HoPaS4 (space group P2/m) | r2SCAN+rVV10 | hole effective mass mh* at 7° to the [10−1] axis: 0.57 m_0 | b-axis hole mass mh,b: 1.2 m_0 | hole effective mass mh* at 14° to the [101] axis: 2.9 m_0
ordered Hg0.5Cd0.5S (space group P21/m) | r2SCAN+rVV10 | b-axis hole mass mh,b: 0.17 m_0 | hole eff. mass (6° from bc-plane normal): 0.79 m_0 | hole effective mass mh* at 6° from [001]: 9.9 m_0
strontium gallium tantalate (space group C2/m) | r²SCAN | b-axis hole mass mh,b: 1.4 m_0 | c-axis hole effective mass: 1.5 m_0 | mh* normal to the bc plane: 4.9 m_0
C11H9ClCuN9 (space group P21/m) | r2SCAN+rVV10 | b-axis hole mass mh,b: 4.8 m_0 | hole effective mass at 25 degrees from the crystallographic a direction: 43 m_0
KAgAu2F8 (space group I-4) | r²SCAN | m* of holes parallel to the (001) plane: 3.1 m_0
NaCeO(AsO4) (space group C2/c) | r²SCAN | c-axis hole effective mass: 0.70 m_0 | b-axis hole mass mh,b: 46 m_0
KNiGa2(PO4)3·2H2O (space group C2/c) | r2SCAN+U | hole effective mass at 12 degrees from the crystallographic a direction: 3.2 m_0 | b-axis hole mass mh,b: 7.5 m_0 | hole effective mass at 12° from the normal to the ab plane: 14 m_0
KTlPu2Cl8 (space group P2/m) | r2SCAN+rVV10 | b-axis hole mass mh,b: 5.0 m_0 | hole effective mass at 10 degrees from the crystallographic a direction: 8.5 m_0 | hole effective mass at 10° from the normal to the ab plane: 38 m_0